With r2SCAN meta-GGA, we obtain for a dilute As solute in HfTi5N5 (space group C2/m, no. 12) a heat of solution of As of 1.99 eV, a heat of solution of As at saturation of 3.94 eV and a change of volume by one atom of As of 13.5 Å³.

Calculations on a dilute As solute in D03 Fe3Co (space group Fm-3m, no. 225) with r2SCAN meta-GGA yield a heat of solution of As of -0.20 eV, a heat of solution of As at saturation of 0.02 eV and a change of volume by one atom of As of 3.2 Å³.

Calculations on a dilute As solute in ScHf2N2 (space group Immm) with r2SCAN meta-GGA yield a heat of solution of As of 0.12 eV, a heat of solution of As at saturation of 2.73 eV and a change of volume by one atom of As of 16.8 Å³.

With r2SCAN meta-GGA, we obtain for a dilute As solute in FeIr4 (space group I4/m, no. 87) a heat of solution of As of 1.14 eV, a heat of solution of As at saturation of 1.96 eV and a change of volume by one atom of As of 1.4 Å³.

Calculations on a dilute As solute in FeCo3 (space group Pm-3m, no. 221) with r2SCAN meta-GGA yield a heat of solution of As of 0.18 eV, a heat of solution of As at saturation of 0.60 eV and a change of volume by one atom of As of 2.1 Å³.

With r2SCAN meta-GGA, we obtain for a dilute As solute in HfTa5Mo6 (space group Immm, no. 71) a heat of solution of As of -0.84 eV, a heat of solution of As at saturation of 2.17 eV and a change of volume by one atom of As of 0.3 Å³.

With r2SCAN meta-GGA, we obtain for a dilute As solute in TiIrSi (space group Pnma, no. 62) a heat of solution of As of -0.54 eV, a heat of solution of As at saturation of 0.44 eV and a change of volume by one atom of As of 2.1 Å³.